Calculated properties

DFT-PBEsol predicts that Cd4SnS5 (I4/mmm) has a V/N of 20.4 Å³ per atom. DFT-r2SCAN gives hexagonal LaTiSi3 (P63/mmc) a V/N of 19.3 Å³ per atom.